DFT results

Within DFT-PBEsol, Co5Ir3Ti8 (#139) (remark: doubtful: the cell and its end members may not have kept one structure) is found to have an energy of mixing from TiIr and TiCo in the P4/mmm structure of -2.152 meV/atom.